Si(001)-(2×1)-Cl surface, reaction GeH4(g) + Cl* → GeH3* + HCl(g) (exchange with a surface group; the two bonds swap partners) at a surface Si atom, 2.36 nm² surface cell; r²SCAN+rVV10 (remark: not checked against measurements); adsorption energy before reaction, E(adsorbed) − E(separated): -0.13 eV; energy of the separated products relative to the separated reactants: 0.47 eV; reaction energy to the adsorbed product state, referenced to the separated reactants, before desorption: 0.60 eV
amorphous Al<sub>2</sub>O<sub>3</sub> with a surface OH concentration of 7.2 × 10¹⁴ cm⁻², etch step HCl(g) → Cl (held as an anion, near the surface but with no covalent bond to it) + H (on 1 OH) (HCl splitting its H-Cl bond, starting over Al and O), 1.11 nm² surface cell; rev-vdW-DF2//r²SCAN+rVV10 (remark: not checked against measurements; one patch of a glass that a learned potential made; the surface is metastable, as it has a lower form); E<sub>ads</sub> of the reactant prior to reaction (more negative = stronger binding): -0.48 eV; reaction energy from the separated reactants to the product: -1.10 eV
otherwise H-covered Si(110), reaction Ge2H6(g) → GeH3* + GeH3* (dissociative adsorption; GeH3 goes to the Si atom and GeH3 to the Ge atom) at two bonded surface atoms (bare Si and bare Ge), 1.25 nm² cell; RPBE//r²SCAN+rVV10 (remark: not checked against measurements); adsorption energy before reaction, E(adsorbed) − E(separated): 0.18 eV; reaction energy relative to the separated reactants, product at the best site found: -1.11 eV
Ge(110) surface with each topmost Ge atom bonded to one H atom, etch step (*Ge)(*GeH)2GeH + HF(g) → (*Ge)(*GeH)GeHF + *GeH2 (HF breaking the Ge-Ge chain bond), 1.36 nm² surface cell; r²SCAN+rVV10 (remark: not checked against measurements); E<sub>ads</sub> = E(surface + reactant) − E(surface) − E(reactant): -0.17 eV; reaction energy from separated reactants to product: 0.55 eV
clean β-Si<sub>3</sub>N<sub>4</sub>(0001) surface, etch step *NH + HCl(g) → Cl (on 1 Si) + *NH-H (HCl splitting its H-Cl bond; once the site has reacted with 1 HCl), 1.50 nm² surface cell; rev-vdW-DF2//r²SCAN+rVV10 (remark: not checked against measurements; the surface is metastable, as it has a lower form); E<sub>ads</sub> = E(surface + reactant) − E(surface) − E(reactant): -0.69 eV; reaction energy from separated reactants to product: -1.93 eV
amorphous SiO<sub>2</sub> slab carrying 4.1 F atoms per nm² of surface, etch step (*O)SiF3 + ClF3(g) → *OClF2 + SiF4(g) (ClF3 breaking the last Si-O back bond; once the site has reacted with 1 HF), scission of the 1.61 Å bond at the Si with starting bonds Si-F 1.56, 1.57, 1.57 Å and Si-O 1.61 Å, in-plane cell area 1.45 nm²; HSE06-D3(BJ)//r²SCAN+rVV10 with a ωB97M-V cluster correction (remark: not checked against measurements; one patch of a glass that a learned potential made; one site of one small amorphous model; the surface is metastable, as it has a lower form); E<sub>ads</sub> = E(surface + reactant) − E(surface) − E(reactant): -0.19 eV
SnF<sub>4</sub> surface with (001) orientation, ligand transfer F* + BCl3 → Cl* + BFCl2, which hands Cl to a top Sn atom (originally bonded to 6 F), 1.65 nm² surface cell; rev-vdW-DF2//r²SCAN+rVV10 (remark: not checked against measurements); E<sub>ads</sub> of the reactant prior to reaction (more negative = stronger binding): -0.21 eV; ΔE (separated reactants → separated products): -0.88 eV; reaction energy to the adsorbed products, referenced to the separated reactants, excluding desorption: -1.11 eV; E<sub>des</sub> of the gaseous product: 0.23 eV
hydroxylated monoclinic HfO<sub>2</sub>(-111) with 2.3×10¹⁴ cm⁻² terminal and 2.3×10¹⁴ cm⁻² bridging OH groups, reaction O-HfBr3* + H2O → O-HfBr2(OH)* + HBr (co-reactant's ligand exchange; following O-H* + HfBr4 → O-HfBr3* + HBr; the grafted Hf is bonded to two O and one OH of the surface), 1.31 nm² surface cell; r²SCAN+rVV10 (remark: not checked against measurements); adsorption energy before reaction, E(adsorbed) − E(separated): -1.75 eV